Cd3Te2Se [Imm2], (010) facet by r²SCAN+rVV10 => surface energy 0.4 J/m2
Ba2Mg16Ga [R3m] by r2SCAN => shear modulus 24 GPa, Young's modulus 59 GPa
Fe5Al3 [Im-3m] by r2SCAN => formation energy -0.1 eV/atom
Pb5Zr2Ti3O15 [Pmm2], N at an interstitial site (N_i) by the study of a defect (r²SCAN, against HSE06's band edges) => defect's formation energy in mid-gap, under the growth that favours it 4.00 eV, interstitial's formation energy in mid-gap, from its element 2.97 eV
Ba4GeSiSe8 [Pmc21] by HSE06 => calculated least direct gap 2.44 eV
LaNi5As3 [Cmcm] by r2SCAN => formation energy -0.6 eV/atom
L13 Pt3Cu, C at an interstitial site (C_i) by r2SCAN => binding energy of one added C atom -1.95 eV, volume that one added C atom takes up 9.7 Å³, change of the cell's net moment with one C atom added 0.00 μB
Hf3BN2 [Immm], interstitial Li by r2SCAN => binding energy of one added Li atom -3.79 eV, voltage for one added Li atom -3.79 V, volume that one added Li atom takes up 8.6 Å³, change of the cell's net moment with one Li atom added 0.00 μB
Y2Co7 [R-3m], (10-14) facet by r2SCAN => surface energy 1.9 J/m2
Ba2Hf3O8 [C2/m] by r2SCAN => depth of the self-trapped electron's level 1.44 eV, electron self-trapping energy 0.40 eV
CaMg(AsO4)F [C2/c] by HSE06 => calculated band gap 6.3 eV
LiCa24Mg7O32 [Fmmm] by r²SCAN0 => formation energy -3.0 eV/atom
DyBi3O6 [R-3] by r2SCAN (remark: 4f moments left out) => magnetic moment 0.0 μB/atom
NiAs-type PtSn [P63/mmc], (11-20) surface by RPBE => work function 4.4 eV
CsNaTe [P4/nmm] by HSE06 => calculated least direct gap 2.89 eV, calculated band gap with spin-orbit coupling 2.54 eV
Ga3AlP4 [I-42m], Co atom occupying an Al lattice site (Co_Al) by the study of a defect (r²SCAN, against HSE06's band edges) => defect's formation energy in mid-gap, under the growth that favours it 1.16 eV